{"formula": "rutile (TiO₂)", "case": "(101) face, 9.9 Å thick", "xc": "LDA", "electron affinity χ [eV]": 5.01, "experimental value": "TiO2 (rutile, P42/mnm): electron affinity = 4 eV (single crystal, derived from Au barrier height, assuming effective mass 9 m0, Au Schottky barrier)"}
{"formula": "IrWO5", "sg": "Amm2", "case": "neutral Li interstitial, 28-atom cell, from the pure elements", "xc": "vdW-DF2", "remark": "doubtful: it includes the strain energy of another functional's geometry", "formation energy [eV]": -3.03}